V_O with NH added, near the amorphous SiO2/amorphous InGaZnO4 interface, 6.4 Å into the amorphous InGaZnO4 from interface 1
functional: HSE06
remark: one site in one model; the passivant doesn't stay bonded at the defect; this method missed its lab check
14N isotropic hyperfine interaction at the main spin-bearing atom, charge state +3: 35.9 MHz

cassiterite (tin dioxide), Ti substitutional on Sn (Ti_Sn), neutral, averaged over directions
functional: HSE06 (partly with r2SCAN force constants) + T-matrix and Boltzmann transport
remark: the same calculation in r2SCAN missed its lab check
phononic thermal conductivity at room temperature with 1 × 10¹⁷ defects per cubic centimeter: 47.7 W/(m K)
lattice thermal conductivity κ_L (300 K, 1e18 defects/cm³): 47.7 W/(m K)
lattice thermal conductivity κ_l (300 K, 1e19 defects/cm³): 47.2 W/(m K)
κ_L at room temperature with 1 × 10²⁰ defects/cm³: 43.0 W/(m K)
κ_L at room temperature with 1 × 10²¹ defects/cm³: 27.3 W/(m K)

zinc-blende gallium arsenide (No. 216), Cd substitutional on Ga (Cd_Ga), charge -1, no free-carrier scattering, 1e20 defects/cm³
functional: HSE06 (partly with r2SCAN force constants) + T-matrix and Boltzmann transport
remark: the same calculation in r2SCAN missed its lab check on dopants that give free carriers
phonon thermal conductivity at room temperature with the defect's mass mismatch but unchanged force constants: 39.6 W/(m K)

methylated a-SiO2 (SiOCH model) with 2.8 Si-CH3 and 1.4 OH per nm², reaction O-H* + MoO2Cl2 → O-MoO2Cl* + HCl at a full inhibitor layer of butylphosphonic acid (bound by BuPO3H2 + OH* → PC4H10O3* + H2O; 0.7 per nm²), 1.45 nm² cell, gas at 10 Pa
functional: transition-state theory on ωB97M-V//r2SCAN+rVV10
remark: not checked against measurements; an unconfirmed saddle; one patch of a glass that a learned potential made; the separated products may be too high; the slab may have a lower form; with estimated vibrations
base-10 logarithm of the per-site net rate in s⁻¹ at 250 °C, assuming no competing reactions: -8.3
base-10 logarithm of the per-site net rate in s⁻¹ at 400 °C, assuming no competing reactions: -6.5
base-10 logarithm of the per-site net rate in s⁻¹ at 550 °C, assuming no competing reactions: -5.3

BaMg2Ge2 (I4/mmm), r2SCAN structure
functional: PBEsol + Boltzmann transport with a constant mean free path
remark: not checked against measurements
transverse orbital magnetoresistance Δρ/ρ at Bλ = 100 T nm (averaged over three axes): 2.8 %
transverse orbital magnetoresistance Δρ/ρ at Bλ = 1000 T nm (averaged over three axes): 86 %
ordinary (orbital) longitudinal magnetoresistance averaged over three axes at a field–mean-free-path product of 100 T nm: 0.94 %
ordinary (orbital) longitudinal magnetoresistance averaged over three axes at a field–mean-free-path product of 1000 T nm: 12 %

wet-etch reaction in which liquid water breaks the Si-Si bond of silicon modeled as a SiH(SiH3)F-SiH3 cluster, 3 further explicit waters, in pure water, associative path
functional: ωB97M-V/C-PCM//B3LYP-D4
remark: this method missed its lab check
Gibbs free energy of the reactant complex relative to the separated reactants at 25 °C: 17.9 kJ mol⁻¹
free energy ΔG of the reaction intermediate referenced to infinitely separated reactants (adduct, 25 °C): 82.6 kJ mol⁻¹
second transition-state free energy at 25 °C for silicon–silicon bond cleavage with 2 hydrogen transfers, referenced to infinitely separated reactants: 102.5 kJ mol⁻¹
free energy of the product complex with respect to the isolated reactants at 25 °C: -83.9 kJ mol⁻¹

gas-phase reaction ReI4 → ReI3 + I
functional: ωB97M(2)//PBE0-D3(BJ)
remark: a ground state's spin is unsure
reaction enthalpy for bond cleavage at 298 K: 218.8 kJ mol⁻¹

reduced-density amorphous InGaZnO4 (ρ = 4.75 g cm⁻³), O atom (bonded to 1 In, 1 Ga and 1 Zn; 2.72 Å from the defect) at an O vacancy holding one H (charge +1; as H on metal; the missing O was bonded to 2 In and 1 Ga; nearest metals Ga at 1.8 Å, In at 2.3 Å, In at 2.4 Å, Ga at 3.3 Å and Zn at 3.4 Å)
functional: HSE06 on r2SCAN geometries
remark: such values missed their lab check; a learned potential made the glass
¹⁷O quadrupole coupling constant (C_Q): 5.35 MHz

gallium nitride (No. 186), IDB*-type inversion domain boundary on the (10-10) plane, under 3% compressive strain along the plane's normal, counting the work against that constant stress
functional: r2SCAN
remark: not checked against measurements
planar fault energy: 370 mJ/m²

Si-terminated bare CoSi2(111) surface (outermost trilayer Si-Co-Si), O atom (bonded to H and Si, and to Si of the surface) of intact adsorbed SiMe3(OH), coverage 0.91 per nm²
functional: r2SCAN on r2SCAN+rVV10 geometries
initial-state Bader charge of O (no core hole): -1.55 e
atoms-in-molecules (AIM) charge on O with the core vacancy present and its charge counted: -1.05 e
adsorbate Bader electron gain in the core-hole state (overstates charge transfer): 0.41

α-Al2O3 (R-3c), Os on Al's site, net spin 1 μB at charge 0 and 0 μB at charge -1
functional: HISS
remark: such barriers missed their lab check, and real ones can be far lower
ΔE_b for electron capture, q = 0 (classical, from potential energy curves along the configuration coordinate): 1.74 eV
electron capture barrier from Marcus theory (initial charge state 0): 1.51 eV

dangling bond of N3≡Si• type near the Si3N4 interface with both polar faces of GaN, 1.0 Å into the amorphous Si3N4 from interface 2, the N face, (000-1), of GaN against Si3N4, total charge 0, reaction: Si-H + H′2 → Si-H′ + HH′
functional: r2SCAN+rVV10
remark: one path at one site in one model; not checked against measurements
E_a (forward): 1.74 eV
reverse activation energy: 2.47 eV
energy of reaction (final minus initial state): -0.72 eV

HZO (No. 2), H substitutional on O (H_O), an ordered alloy, on the 2i site with 1 Hf + 2 Zr + 1 O neighbours at a mean 2.20 Å
functional: DD-RSH-CAM
remark: the carriers may be the host's own; a charge may not be stable; this method missed its lab check
trap level E_t − E_v (+/0): 5.82 eV
trap depth E_c − E_t (+/0): 0.70 eV
trap level E_t − E_v (0/-): 5.97 eV
trap depth E_c − E_t (0/-): 0.55 eV

isolated system of one neutral scandium atom and one neutral tin atom, lowest electronic state found, positive if the Sn end is positive
functional: scalar-relativistic r2SCAN
μ(R = 0.6 Å): -3.75 D
μ(R = 0.7 Å): -2.44 D
μ(R = 0.8 Å): -1.76 D
μ(R = 0.9 Å): -3.86 D
μ(R = 1 Å): -4.70 D
μ(R = 1.1 Å): -5.25 D

bixbyite indium oxide (No. 206), vanadium substitutional on In, in its lowest form at each charge
functional: HSE06
remark: the supercell may bias an open shell's anisotropy; not checked against measurements
formation enthalpy change ΔH_f of the defect (q = +1, E_F = E_VBM) at -1.5% hydrostatic volumetric strain: -144 meV
formation enthalpy change ΔH_f of the defect (q = +1, E_F = E_VBM) at +1.5% hydrostatic volumetric strain: 138 meV
change in defect formation energy at -2% biaxial strain in the (001) plane, most favorable orientation, charge state +1, Fermi level at the VBM: -183 meV
change in defect formation energy at +2% biaxial strain in the (001) plane, most favorable orientation, charge state +1, Fermi level at the VBM: 177 meV
formation energy at -1% strain under [110] uniaxial stress relative to the unstrained crystal, charge state +1, energetically most favourable orientation, Fermi level at the valence band maximum: -35 meV
formation energy at +1% strain under [110] uniaxial stress relative to the unstrained crystal, charge state +1, energetically most favourable orientation, Fermi level at the valence band maximum: 16 meV

gaseous ScCl3(C2H4), name: trichloro(ethylene)scandium
functional: ωB97M-V//ωB97X-D3(BJ)
remark: not checked against measurements
first vertical ionization energy: 11.17 eV
adiabatic ionization potential with rearrangement of the cation: 10.26 eV
vertical first electron affinity: 1.09 eV
adiabatic electron affinity (AEA): 1.94 eV
vertical photodetachment energy of the anion: 2.75 eV